Simulation summary

DD-PBE0 on HSE06 geometries gives a N interstitial adjacent to a Cl substitutional on C in 4H-SiC (4H polytype, charge -1, spin 1/2, on the hexagonal site of C, about Cs symmetry, nucleus: C with 4 Si at 1.86 to 1.90 Å, 2.91 Å from the atom with the most spin, mean of 2 alike) an isotropic HFCC for ¹³C of 19.6 MHz, a ¹³C anisotropic hyperfine parameter b (A∥ = a + 2b) of 1.57 MHz and an integrated spin magnetization in the atom's Voronoi volume of 0.028 electrons. DD-PBE0 on HSE06 geometries predicts that a Hf substitutional in C (space group Fd-3m, No. 227) (charge +1, spin 1/2, about Cs symmetry, nucleus: C with 4 C at 1.48 to 1.57 Å, 3.28 Å from the atom with the most spin, mean of 2 alike) has an isotropic HFCC for ¹³C of 10.3 MHz, a ¹³C anisotropic hyperfine parameter b (A∥ = a + 2b) of 0.68 MHz and an integrated spin magnetization in the atom's Voronoi volume of 0.005 electrons.